Calculations on a polar o-phase (Pca21) HfO2 (001) film with 12 layers of metal ions and vacuum on both sides (polar c axis, bare surfaces, positive and negative faces defined by the polarization before relaxation) with one-shot HSE06 on r2SCAN+rVV10 orbitals and geometries (remark: not checked against measurements; the film left that phase as it relaxed, and what it became depends on the search; the phase may yet survive in DFT; a lower form may have been missed; the k-mesh can miss a band edge) yield an ionization energy (IE) of the surface toward which the polarization points of 8.24 eV, an ionization energy of the negative polar surface of 8.23 eV, an EA (positive polar face) of 2.79 eV, an E_vac − E_CBM at the negative polar face of 2.78 eV and a calculated Eg (counting any surface states) of 5.5 eV. Calculations on a polar o-phase (Pca21) Hf0.5Zr0.5O2 (100) film with 6 layers of metal ions and vacuum on both sides (polar c axis, alternating Hf/Zr planes, 2 × (O → NH) per 26 Å² surface cell on each side) with r2SCAN+rVV10 (remark: not checked against measurements; sensitive to the arrangement of H; the k-mesh can miss a band edge) yield an ionization energy (IE) of the surface toward which the polarization points of 5.29 eV, an ionization energy of the negative polar surface of 5.46 eV, an EA (positive polar face) of 2.11 eV, an E_vac − E_CBM at the negative polar face of 2.28 eV and a calculated Eg (counting any surface states) of 3.2 eV. Calculations on a slab model of the monoclinic ZrO2 (111) surface (P21/c, free-standing, 10 cation layers) (uncovered surfaces) with r2SCAN+rVV10 (remark: the same calculation in HSE06 missed its lab check; the k-mesh can miss a band edge) yield an IP (bulk VBM, average of both sides) of 7.25 eV.